formula & symmetry & system & method & remark & isotropic ²⁷Al hyperfine coupling a [MHz] & axial ²⁷Al hyperfine coupling b (A∥ = a + 2b) [MHz] \\
\hline
wurtzite AlN & P63mc & Al on N's site, charge -1, spin 1/2, about Cs symmetry, nucleus: Al with 4 N at 1.86 to 1.90 Å, 4.84 Å from the atom with the most spin, mean of 2 alike & PBEsol on HSE06 geometries & rough, as it's sensitive to the k-mesh; the isotropic part lacks core polarization & 12.0 & 1.83 \\
α-aluminium oxide & R$\bar{3}$c, #167 & interstitial aluminum, charge 0, spin 1/2, about C3 symmetry, nucleus: Al with 3 O at 1.81 Å, part of the defect and with the most spin & r2SCAN on HSE06 geometries & the state is in doubt; the isotropic part lacks core polarization & 701 & 36.6 \\